According to GGA-PBEsol, AgRhSi2 [P21/m] has a mean distance from the Ag site to its 13 nearest neighbours of 2.980 Å.